[PBEsol] Cu2SiS3 (space group Cmc21): lowest ω_opt(Γ) (< 0 if imaginary) = 67.45 1/cm, ⟨ε∞⟩ = 9.137, zero-frequency electronic refractive index (directional average) = 3.023
[r²SCAN] CaSc2HfO6 (space group R-3, no. 148): a-axis lattice constant = 5.443 Å, lattice constant c = 16.33 Å, volumetric mass density = 4.810 g cm⁻³, ⟨dNN⟩ = 2.090 Å
[rVV10] CaRe2O8 (space group P-3m1, no. 164), lattice parameters set to CaMn2O8 values (remark: without LO-TO splitting): highest-frequency Γ mode without LO–TO splitting = 1009 1/cm
[r²SCAN] Na2LiAlI4 (space group I4/mmm, no. 139): harmonic mean of the directional hole effective masses = 0.186 m_0
[DD-RSH-CAM+SOC] CdZn5S4Se2 (space group P3m1, no. 156), shear strain of +3.38% between the [11-20] and [1-100] directions: computed energy band gap = 2.1 eV
[PBEsol] MgTi3N (space group Pm-3m, no. 221): formation enthalpy = -0.8 eV atom⁻¹
[r²SCAN] B2 AuMg (space group Pm-3m), +2.25% biaxial strain in the (001) plane: lowest ω_opt(Γ) (< 0 if imaginary) = 190.1 1/cm
[HSE06] Na2SrPbCl6 (space group R3, no. 146), lattice parameters set to Na2SrPbBr6 values: computed smallest direct gap = 5.434 eV